Calculations on the gas-phase ligand exchange MoHCl3 + BH3 → MoH2Cl2 + BH2Cl with collision-limit rate theory on ωB97M-V//ωB97X-D3(BJ) (remark: not checked against measurements; no saddle was found, and the real rate may be far lower) yield a log10 of an upper limit on the rate constant (cm³ molecule⁻¹ s⁻¹) at 100 °C in the high-pressure limit of -13.6, a log10 of an upper limit on the rate constant (cm³ molecule⁻¹ s⁻¹) at 200 °C in the high-pressure limit of -12.4, a log10 of an upper limit on the rate constant (cm³ molecule⁻¹ s⁻¹) at 300 °C in the high-pressure limit of -11.6 and a log10 of an upper limit on the rate constant (cm³ molecule⁻¹ s⁻¹) at 400 °C in the high-pressure limit of -11.0.
With rev-vdW-DF2, we obtain for an ordered monolayer of the thiol C6HF5S (R-SH → RS* + ½ H2, R = pentafluorophenyl) on bare Ag(111) (remark: this kind of calculation missed its lab check; without the metal adatoms that real thiolates bind) a coverage Γ of lowest E per molecule (tested at 2.78, 3.47 and 3.97) of 2.78 molecules/nm².
With r2SCAN, we obtain for a Ga atom (neighbours O at 1.82, 1.85, 1.89 and 1.92 Å; nearest metal Zn at 2.63 Å; 2.88 Å from the defect) at interstitial H (charge +1; as a hydroxyl; nearest metals Ga at 2.4 Å, Ga at 2.4 Å, Ga at 2.6 Å, Ga at 2.9 Å and Ga at 2.9 Å) in amorphous GaZnO_x (Ga/Zn = 2/1) (remark: not checked against measurements; a learned potential made the glass; includes a lasting rearrangement of the glass; without the cell's charged background, about 0.2 eV higher per unit of positive charge; with the core hole its sign may differ) an initial-state chemical shift of the Ga 1s binding energy from its mean in the defect-free film of 0.27 eV and a Ga 1s binding energy shift without final-state effects, relative to the same atom in the absence of the defect of 0.22 eV.
Calculations on an O atom (neighbours Ga at 1.93 Å (which has 4 O), In at 2.18 Å (6 O), In at 2.26 Å (4 O), In at 2.27 Å (6 O); 2.56 Å from the defect) at an O vacancy (charge 0; the missing O was bonded to 2 In and 1 Ga; nearest metals In at 1.5 Å, In at 1.8 Å, Ga at 2.2 Å, In at 3.6 Å and Ga at 3.7 Å) in In-Ga-Zn oxide (amorphous, 3:2:1 metal atomic ratio) (1 eV broadening, energies calibrated against the measured ZnO peak) with LAK with a full core hole on r2SCAN geometries (remark: such values missed their lab check; a learned potential made the glass; the structure isn't a minimum in HSE06) yield a rising-edge energy at 0.25 Mb in the O K-edge absorption spectrum of 531.19 eV, an absorption-weighted mean photon energy ⟨E⟩ at the O K edge from 528 to 548 eV of 538.34 eV, an O K-edge XAS peak position (1st of 3 peaks) of 534.0 eV, an O K-edge absorption peak energy (2nd of 3 peaks) of 538.0 eV and an O K-edge XANES peak position (peak 3 of 3) of 542.3 eV.
Calculations on hafnium atom replacing selenium in a free-standing 2H-MoSe2 monolayer with rev-vdW-DF2 (remark: a lower bound, as the guest's own compounds aren't counted; not checked against measurements) yield a formation energy E_f of the neutral defect in the Mo-rich limit, relative to hcp Hf of 1.58 eV and a formation energy E_f of the neutral defect in the Se-rich limit, relative to hcp Hf of 2.51 eV.
With PW6B95-D3(BJ)//ωB97X-D3(BJ), we obtain for the precursor complex for gas-phase protolysis, ZnCl2 + (CH3)2NNH2 → Zn(CH3N(CH3)NH)Cl + HCl (spin-zero state) (remark: not checked against measurements) an enthalpy at 298 K with respect to the infinitely separated reactants of -101.8 kJ mol⁻¹.
With RPBE on rescaled r2SCAN geometries, we obtain for the boron interstitial (B_i) in hexagonal Hf (space group P6_3/mmc) (ground-state site, B–Hf coordination number 6, boron uptake from B2H6 with H2 evolution) (remark: the same calculation in r2SCAN missed its lab check on heats of solution) a solution energy E_sol excluding zero-point energy of -0.44 eV and a solution energy with zero-point vibrational energy (ZPVE) evaluated at the r2SCAN level of -0.76 eV.
Calculations on bilayer GaSe-type Ga2SeTe, AbbA CbbC stacking, top layer flipped relative to the bottom one so that Te faces Te, top layer Te-Ga-Ga-Se from the bottom (atomic planes listed from the bottom, A/B/C for anions and a/b/c for cations) with optB86b-vdW (remark: not checked against measurements; sensitive to the choice of valence shells) yield a ΔE relative to AbbA BaaB stacking of 7.85 meV per unit cell and a d_int (distance between the layers' facing atomic planes) of 3.475 Å.
Calculations on the Nb_Ru defect 2.1 Å beneath the Al/Ru-terminated (110) surface of RuAl with rev-vdW-DF2 yield a z(Nb) − z(top atoms of clean surface) of -1.74 Å, an off-site displacement of Nb of 0.37 Å, a distance between Nb and the closest Ru atom of 2.47 Å, a distance between Nb and the closest Al atom of 2.75 Å, an atoms-in-molecules (AIM) charge of niobium of 0.72 e and a largest host-lattice atomic displacement u_max of 0.50 Å.
Calculations on the reaction SiH* → H* + Si* on Si-terminated Mo3Si(110) precovered with 14.8 Si per nm² (in-plane cell area 1.35 nm²) with r2SCAN+rVV10//rev-vdW-DF2 (remark: the same calculation in rev-vdW-DF2 missed its lab check on clean surfaces' barriers; the layer has a lower arrangement that the search missed) yield a change in apparent activation energy relative to the clean surface, both measured from the gas phase of 1.10 eV.
Calculations on the reaction Ni(CO)4 → Ni(CO)3* + CO* (dissociative adsorption) on bare W(110) (1.13 nm² cell) with transition-state theory on RPBE//r2SCAN+rVV10 (remark: r2SCAN+rVV10 missed its lab check on barriers; a lower path may exist) yield a log10 of the rate constant in s⁻¹ from the adsorbed state at 100 °C of 11.1, a log10 of the rate constant in s⁻¹ from the adsorbed state at 200 °C of 11.5, a log10 of the rate constant in s⁻¹ from the adsorbed state at 300 °C of 11.7 and a log10 of the rate constant in s⁻¹ from the adsorbed state at 400 °C of 11.9.
Calculations on a Ga atom (bonded to 4 O; 3.18 Å from the defect) at an O vacancy holding one H (charge -1; as H on metal; the missing O was bonded to 1 In and 2 Ga; nearest metals Ga at 1.4 Å, Ga at 1.6 Å, In at 2.4 Å, Ga at 2.9 Å and Ga at 3.4 Å) in amorphous InGaO_x (In/Ga = 1/5) with r2SCAN (remark: such values missed their lab check; a learned potential made the glass; metals trap two of the electrons, and in HSE06 such forms are almost never as stable as charge +1) yield a nuclear quadrupole coupling constant C_Q of ⁷¹Ga of -22.2 MHz and an EFG asymmetry parameter η of 0.47.
Calculations on gaseous CoS2 (name: cobalt disulfide) with binary-encounter-Bethe (BEB) theory on Hartree-Fock orbitals with an ωB97M-V threshold (remark: not checked against measurements; a ground state's spin is unsure) yield a total electron-impact ionization cross section at 10 eV of 0.0874 Å² and a total electron-impact ionization cross section at 12 eV of 0.778 Å².
With r2SCAN+rVV10, we obtain for the band of the symmetric C-H stretch of CH3 bonded to N (5 modes per cell) at the reacting site after the step O-H* + Hf(NMe2)4 → O-Hf(NMe2)3* + HNMe2 on AlN(10-10), with one OH on each top Al and one H on each top N (0.9 nm² cell) (remark: noisy force constants; the product may have lower forms) a k∥ (Cartesian, interatomic, along the bond) of 26.6 eV/Å².
With HSE06, we obtain for interstitial Fe in rhombohedral BaTiO3 (space group R3m) (remark: a lower state may be missing; less sure for a partly filled d or f shell; the host's gap is unsure; this method missed its lab check) a charge-state transition level (4+/3+) referenced to the VBM of 0.54 eV, a charge-state transition level (4+/3+) under the CBM of 3.62 eV, a charge-state transition level (3+/2+) referenced to the VBM of 2.74 eV and a charge-state transition level (3+/2+) under the CBM of 1.42 eV.
Calculations on a single zinc atom on the (211) face of molybdenum with RPBE (remark: the same calculation in r2SCAN+rVV10 missed its lab check on barriers) yield a minimum activation energy for surface diffusion by hopping of 0.265 eV, a surface migration energy by the hopping mechanism, second easiest direction of 0.793 eV and an activation barrier for atomic exchange between the adatom and the surface layer of 1.494 eV.
With r2SCAN+rVV10//rev-vdW-DF2, we obtain for the reaction ZrCpCl3* + SiH3* → ZrCpCl2* + SiH3Cl* on Si-terminated ZrSi2(021) (axes c < a < b) (remark: this method puts whole depositions too far uphill) a ΔE_rxn (species adsorbed separately) of 0.59 eV.
With r2SCAN+rVV10, we obtain for substitutional iron on the aluminum site (FeAl) in tetragonal ordered Ga0.5Al0.5Sb (space group P-4m2) (ordered alloy) a nearest-neighbour Fe–Sb distance, charge state 0 of 2.60 Å, an off-center displacement of Fe (charge state 0) of 0.02 Å, a nearest-neighbour Fe–Sb distance, charge state -1 of 2.59 Å and an off-center displacement of Fe (charge state -1) of 0.02 Å.
Calculations on chd* → cyclo[CH2CHCHCHCHCH]* + H* on Ru(0001) with 2.9 PF3 nm⁻² preadsorbed (1.02 nm² cell, chd: 1,3-cyclohexadiene) with harmonic transition-state theory on r2SCAN+rVV10//rev-vdW-DF2 (remark: the same calculation in rev-vdW-DF2 missed its lab check on clean surfaces' barriers; may be too fast, as any rise to the separated fragments isn't counted) yield a base-10 logarithm of the forward reaction rate constant in s⁻¹ at 200 °C of 13.0, a base-10 logarithm of the forward reaction rate constant in s⁻¹ at 300 °C of 13.1 and a base-10 logarithm of the forward reaction rate constant in s⁻¹ at 400 °C of 13.1.
With harmonic transition-state theory on optB88-vdW//rev-vdW-DF2, we obtain for the reaction SiH3N(CH3)2* → N(CH3)2* + SiH3* on Si-terminated TaSi2(10-12) precovered with 6.5 I per nm² (1.53 nm² cell) (remark: the same calculation in rev-vdW-DF2 missed its lab check on clean surfaces' barriers; the surface itself rearranges; the layer rearranges into a higher form than its reference, and a lower one may exist; the search may have missed a lower arrangement of the layer; may be too fast, as any rise to the separated fragments isn't counted) a log10 of the reactive sticking probability at 300 °C, assuming no blocking by the layer of -30.2.
With HSE06 on r2SCAN geometries, we obtain for an In atom (bonded to 4 O; 3.47 Å from the defect) at interstitial H (charge -1; as a hydroxyl; nearest metals In at 2.5 Å, In at 2.6 Å, In at 2.8 Å, In at 2.9 Å and In at 3.0 Å) in a-In2O3 (remark: such values missed their lab check, which had only other elements; a learned potential made the glass; it may ionize in a larger cell; metals trap two of the electrons, and in HSE06 such forms are almost never as stable as charge +1; includes a lasting rearrangement of the glass) a ¹¹⁵In quadrupole coupling C_Q (eQV_zz/h) of -281 MHz.
With r2SCAN+rVV10, we obtain for a bilayer of GaSe-type Ga2SSe (S-Ga-Ga-Se from the bottom) on PtSe2 sliding from AbC AbbA to AbC BccB stacking (anion positions in capital letters, lowest plane first, strained to remove the lattice mismatch) (remark: not checked against measurements) an interlayer binding energy (in AbC AbbA stacking) of 16.16 meV/Å², a ΔEs per unit cell, starting from AbC AbbA stacking of 15.94 meV per unit cell, an energy barrier per interface area for sliding out of AbC AbbA stacking of 1.362 meV/Å² and an interlayer sliding barrier for sliding away from AbC BccB stacking of 15.78 meV per unit cell.
Calculations on C on O's site next to a vacancy of O in monoclinic HfO2 (space group P21/c) (on the O site with 4 Hf neighbours at a mean 2.20 Å and the O site with 3 Hf neighbours at a mean 2.08 Å, net spin 0 μB at charge 0 and 1 μB at charge -1) with r2SCAN + one-dimensional multiphonon theory with HSE06 coupling (remark: other routes probably dominate; such values missed their lab check badly, and real capture can be far faster) yield a direct non-radiative multiphonon capture cross-section for electrons at 300 K, defect initially in charge state 0 of 3.7e-16 cm².
With r2SCAN+rVV10, we obtain for antipolar orthorhombic (Pbca) HfO2 co-doped with 6.25 cat.% Sr and 12.5 cat.% Nb (cell and ions relaxed to zero stress, single Hf26Nb4Sr2O64 SQS cell) (remark: not checked against measurements) a ΔE relative to the polar Pca2_1 phase of -17.6 meV per formula unit.